Computed values

Calculations on an O atom (bonded to C and Al; accepting an H bond from N) of intact adsorbed AlMe2(OiPr) on Si(100)(2×1) with 0.5 ML NH2 and 0.5 ML H paired on each dimer, with NH2 confined to one side of the row (coverage 0.85 per nm²) with r²SCAN on r²SCAN+rVV10 geometries yield an atoms-in-molecules (AIM) charge on O in the ground state of -1.38 e, a Bader charge on O in the core-hole state, including the charge of the hole of -0.79 e and an increase in the adsorbate's Bader electron population with the core hole (an overestimate of the charge transfer) of 0.10.
Calculations on an O atom (bonded to 3 In and 1 Zn; 3.89 Å from the defect) at an O vacancy holding one H (charge -1; as H on metal; the missing O was bonded to 1 In, 1 Ga and 1 Zn; nearest metals Ga at 1.7 Å, In at 2.2 Å, Zn at 2.4 Å, Zn at 3.1 Å and Zn at 3.2 Å) in amorphous InGaZnO_x (In/Ga/Zn molar ratio 1/1/2) with r2SCAN (remark: not checked against measurements; a learned potential made the glass; it may ionize in a larger cell; metals trap two of the electrons, and in HSE06 such forms are almost never as stable as charge +1; without the cell's charged background, about 0.2 eV higher per unit of positive charge; with the core hole its sign may differ) yield an O 1s binding energy shift without final-state effects, relative to the O average in the defect-free film of -0.35 eV and an O 1s binding energy shift without final-state effects, relative to the same atom in the absence of the defect of -0.15 eV.
Calculations on an interstitial Ge atom in a-SiC:H with 42% H (charge 0, mean over cells' lowest sites) with PBEsol on r²SCAN geometries (remark: not checked against measurements; the glass is a bond-switching model) yield an insertion energy relative to bulk Ge of 0.92 eV and an incorporation energy relative to an isolated Ge atom of -3.23 eV.
With r²SCAN+rVV10, we obtain for antipolar orthorhombic (Pbca) ZrO2 with Sc on 6.25% of the cation sites and Cl on 3.12% of the anion sites (stress-free, one quasi-random Zr30Sc2O62Cl2 cell) (remark: not checked against measurements) a shortest lattice parameter of the pseudocubic cell of 5.056 Å, a second-longest pseudocubic lattice parameter of 5.109 Å and a longest pseudocubic lattice constant of 5.286 Å.
With r²SCAN+rVV10//rev-vdW-DF2, we obtain for Al(CH3CH(CH2)CH3)(iPr-amd) adsorbed on Al/Cu-terminated θ-CuAl2(101) (iPr-amd: N,N'-diisopropylacetamidinate) (remark: the same calculation in rev-vdW-DF2 missed its lab check) a ΔE_f [Al(s), CH4(g), NH3(g), H2(g) reference] of 7.62 eV.
With harmonic transition-state theory on rev-vdW-DF2, we obtain for breakdown of Mo(CH2CHCHCH2)2 already adsorbed on molybdenum (110) into Mo(CH2CHCHCH2)* and CH2CHCHCH2* (remark: this method missed its lab check on barriers; the barrier may be too low, as DFT didn't follow the whole path; the barrier may be far too high, as the path may not begin at the reactant's lowest pose) a decadic logarithm of the forward rate coefficient in s⁻¹ at 200 °C of 4.7, a decadic logarithm of the forward rate coefficient in s⁻¹ at 300 °C of 6.1, a decadic logarithm of the forward rate coefficient in s⁻¹ at 400 °C of 7.1 and a lg(k_rev/s⁻¹) at 300 °C, site-normalised, unit coverages of 5.2.
Calculations on a pair made of a Si vacancy and Ge-site P in zinc-blende GeSi (an ordered alloy, net spin 1 μB at charge 0 and 2 μB at charge -1) with HSE06 + one-dimensional multiphonon theory (remark: the spin is unsure; other routes probably dominate; such values missed their lab check badly, and real capture can be far faster) yield a direct multiphonon electron capture cross-section at 300 K, charge state 0 of 1.1e-20 cm², a direct multiphonon electron capture cross-section at 150 K, charge state 0 of 2.6e-24 cm², a direct multiphonon electron capture cross-section at 450 K, charge state 0 of 4.8e-19 cm², a direct multiphonon electron capture coefficient at 300 K for the defect in charge state 0 of 2.1e-13 cm³/s and a thermal activation energy of σ_n near 300 K, electron capture at q = 0 of 0.27 eV.
Calculations on an O atom (neighbours Zn at 2.03 Å (which has 5 O), Zn at 2.06 Å (5 O), In at 2.08 Å (5 O), In at 2.32 Å (5 O)) in amorphous InGaZnO_x (In/Ga/Zn molar ratio 5/1/3) (defect-free, quenched sample 6, 1 eV broadening, energy scale calibrated to ZnO's measured peak) with LAK with a full core hole on r²SCAN geometries (remark: such values missed their lab check; a learned potential made the glass) yield an O K-edge absorption onset at a cross section of 0.25 Mb of 531.28 eV, a center of mass of the O K-edge XAS spectrum between 528 and 548 eV of 538.52 eV, an energy of the 1st of 4 peaks in the oxygen K-edge X-ray absorption spectrum of 533.5 eV, an O K-edge absorption peak energy (2nd of 4 peaks) of 537.5 eV, an energy position of peak 3 of 4 in the O K-edge absorption spectrum of 539.5 eV and a location of the 4th of 4 maxima in the O K-edge absorption cross-section of 544.5 eV.
With rev-vdW-DF2, we obtain for the reaction Si2Cl6* → SiCl2SiCl3* + Cl* on Si-terminated NiSi2(111) precovered with 5.2 CH2CHCH2 per nm² (1.15 nm² cell) (remark: the layer has a lower arrangement that the search missed; the surface itself rearranges; the search may have missed a lower arrangement of the layer; the barrier may be too low, as DFT didn't follow the whole path) a TS Si···Cl distance (bond cleavage) of 2.62 Å, an imaginary frequency of the transition state (magnitude, rigid slab) of 120 cm-1, a Bader charge on the adsorbate in the transition state (net) of -0.69 e and a ZPE correction to the forward barrier of -0.04 eV.
With PBEsol on HSE06 geometries, we obtain for S on O's site in α-quartz GeO2 (P3121) (charge +1, spin 1/2, about C1 symmetry, nucleus: O with 2 Ge at 1.74 to 1.75 Å, 3.39 Å from the atom with the most spin) (remark: a lower, rearranged state exists) a ¹⁷O hyperfine coupling (A_xx + A_yy + A_zz)/3 of -3.77 MHz, a ¹⁷O dipolar hyperfine coupling T (A∥ = a_iso + 2T) of -2.56 MHz, a ¹⁷O quadrupolar coupling constant C_Q of -7.18 MHz and a net unpaired spin inside the atomic Voronoi polyhedron of 0.018 electrons.
Calculations on an orthorhombic (Pca2_1) Hf0.5Zr0.5O2(001) ferroelectric capacitor with Ti-terminated TiN(111) electrodes at zero bias (8 cation planes thick, ordered alloy, rock-salt TiN strained to fit the film, abrupt single-domain model, polarization counted from cubic fluorite, with Nb in place of the metal of the electrode's first plane at its top interface, polarized toward the top interface) with PBEsol with a finer k-mesh on r²SCAN+rVV10 geometries (remark: the same calculation in HSE06 missed its lab check) yield an n-type SBH (polarization away from the interface) of 0.83 eV, an electron Schottky barrier height with polarization pointing toward the interface of 1.60 eV, a Schottky barrier for holes Φ_Bp (P away from the contact) of 3.23 eV and a hole barrier height for polarization directed toward the interface of 2.46 eV.
With r2SCAN, we obtain for a pair made of Zr-site Ti and Zr-site Mg in monoclinic O2Zr (charge 0) an average Bader charge of 2 O atoms 4.1 Å from the defect center of -1.35 e, an atoms-in-molecules (AIM) charge of one zirconium atom 4.9 Å from the defect's center of 2.66 e and an atoms-in-molecules (AIM) charge of one oxygen atom 6.1 Å from the defect's center of -1.35 e.